First-principles data

Formula  Symmetry  Case  Functional  Remark  Result
tetragonal ordered LiMg0.5Cd0.5P  P-4m2  (100) surface  band alignment (HSE06, as a correction to r²SCAN+rVV10)  about 0.5 eV more on a face of like energy  HSE06 driving force for water oxidation at pH 7 -0.71 eV; lower of the HER and OER driving forces at pH 7 for the most stable facet (HSE06) -0.71 eV
Ag2ZnSiTeS3  Cm  (110) surface  band alignment (HSE06, as a correction to r²SCAN+rVV10)  from the mean of two faces 0.7 eV apart; about 0.6 eV more on a face of like energy  HSE06 driving force for water oxidation at pH 7 0.39 eV